First-principles data

MgSiO3 [Pbca], +1.5% shear strain between [010] and [001] | rigid-ion Morse (force field) | ΔE vs. the undeformed cell 0.405 meV per atom | σ_shear 0.802 GPa
tetragonal PbZn2Se4 [No. 121] | SevenNet-0 (machine-learned potential) (remark: without LO-TO splitting) | top zone-centre optical mode 197 cm⁻¹
tetragonal Ga2Sr3O6 [No. 139] | r²SCAN | direction-averaged hole mass mh (harmonic mean) 1.120 m0
Li5HCl4 [I4/mmm], -1% uniaxial strain along [110] | r²SCAN+rVV10 | calculated bandgap energy 5.26 eV
monoclinic Ta2InYO8 [No. 3] | r²SCAN+rVV10 (remark: doubtful: it includes the strain energy of another functional's geometry) | formation energy -3.16 eV atom⁻¹
monoclinic C28H16N2 [No. 15], 1.5 GPa | HSE06+D3(BJ) | calculated bandgap energy 2.08 eV
Mn2AlGaGe2 [Imma], spins alternating (110) planes | r²SCAN (remark: doubtful: it includes the strain energy of another functional's geometry) | energy referenced to the solution from a ferromagnetic initial guess 63.20 meV per Mn atom
orthorhombic Ir5Mo [No. 65] | PET-OMat-S (machine-learned potential) | lowest optical-branch frequency at the BZ center (negative for an imaginary mode) 96.28 cm⁻¹
CsNa2NbSe4 [I-42m] | HSE06 | formation energy -1.16 eV atom⁻¹
tetragonal BeHg2STe2 [No. 119] | LDA | mean atomic volume 26.2 A^3/atom
cubic In3MgFe [No. 221] | OFR2 (remark: not the ground state; doubtful: it includes the strain energy of another functional's geometry) | formation energy 0.26 eV atom⁻¹
hexagonal InMoTiC [No. 186] | HSE03 | mean atomic volume 14.5 A^3/atom
tetragonal ZnCa4O5 [No. 79] | MACE-MPA-0 (machine-learned potential) | formation energy -2.73 eV atom⁻¹
trigonal MnLiTl2H6 [No. 164] | MS-B86bl | mean atomic volume 13.6 A^3/atom
orthorhombic CoNbGe [No. 62] | r²SCAN | volumetric mass density 8.928 g/cm3 | mean distance to the closest neighbouring atom 2.440 Å | lattice constant a 6.312 Å | b 3.727 Å | cell parameter along the c axis 7.099 Å | avg. NN distance at the Nb site (13 neighbors) 2.850 Å
rhombohedral AlIn2VO6 [No. 146] | HSE06 | net magnetization 0.20 μ_B/atom
orthorhombic Hg3CdS2TeSe [No. 44], Imm2 atomic arrangement with 100% mixed pairs | Stillinger-Weber (force field) | mean atomic volume 27.8 A^3/atom
rhombohedral Mo3ZrSe8 [No. 166] | PBEsol+DMFT | largest screened d-shell local moment in the paramagnetic phase 0.310 μ_B | maximum equal-time d-shell moment 1.836 μ_B | quasiparticle mass renormalisation 1.218
Ti2RuNi2Pt5 [P4/mmm] | r²SCAN+rVV10 | density of states within about 0.2 eV of the Fermi energy 0.918 states/eV per atom | spin polarization around the Fermi energy -34.23 % | largest local magnetic moment (spin contribution) 0.781 μ_B
tetragonal Au5Ti3 [No. 123] | BEEF-vdW | net magnetization 0.26 μ_B/atom
monoclinic Mo4WSc [No. 12], [001] axis strained uniaxially by -1% | PBEsol | calculated bandgap energy 0.00 eV
tetragonal Cu2Pd3W [No. 123], (001) in-plane biaxial strain of -1% | HSE03 | density of states within about 0.2 eV of the Fermi energy 0.440 states/eV per atom
monoclinic NiAuS2 [No. 15] | r²SCAN | density of states within about 0.2 eV of the Fermi energy 0.496 states/eV per atom
Ag2PtI3Br [Amm2], on the lattice of K2PtI3Br | PBEsol | lowest optical-branch frequency at the BZ center (negative for an imaginary mode) -44.44 cm⁻¹
orthorhombic MgCd3S2Te2 [No. 25] | MS2 | direction-averaged hole mass mh (harmonic mean) 0.322 m0
orthorhombic ZnAg2F4 [No. 39] | PBEsol | mean atomic volume 15.1 A^3/atom
monoclinic Ni4Co3 [No. 12] | LDA | density of states within about 0.2 eV of the Fermi energy 1.159 states/eV per atom | spin polarization around the Fermi energy -71.42 % | largest local magnetic moment (spin contribution) 1.598 μ_B
tetragonal Ru2CeAs2 [No. 139] | r²SCAN | density of states within about 0.2 eV of the Fermi energy 1.461 states/eV per atom | spin polarization around the Fermi energy 61.63 % | largest local magnetic moment (spin contribution) 0.555 μ_B
LuGa2 [P6/mmm] | r²SCAN+SOC | density of states within about 0.2 eV of the Fermi energy 0.325 states/eV per atom | average electron speed at the Fermi level 7.832 10⁵ m/s
hexagonal InSe (indium monoselenide) [No. 186] | evGW0@r²SCAN | calculated bandgap energy 1.31 eV; vs experimental value: InSe (phase not stated): band gap 1.2 eV
tetragonal Ni4MoHf5 [No. 123] | HSE06 | mean atomic volume 16.5 A^3/atom
SrBi2O6 [P-31m], +3% uniaxial strain along [11-20], other dimensions held | PBEsol | median photon energy hν for optical transitions 6.388 eV | ΔE vs. the undeformed cell 6.860 meV per atom | applied uniaxial stress (σ > 0 for tension) 4.873 GPa